We ran optB88-vdW//PBE0-D3(BJ) on the gas-phase reaction cyclo[CH(SiCl3)CHCHCHCH] → cyclo[C(SiCl2)CHCHCHCH] + HCl (remark: the same calculation in ωB97M-V missed its lab check on main-group barriers; the saddle lies below the separated products) and found that its ΔH‡_298 (single step) is 262.0 kJ/mol. We ran RPBE//PBE0-D3(BJ) on the gas-phase reaction Nb(N(CH3)2)5 → NbH(N(CH3)2)4 + CH3NCH2 (remark: the same calculation in ωB97M-V missed its lab check on main-group barriers) and found that its ΔH‡_298 (single step) is 144.2 kJ/mol.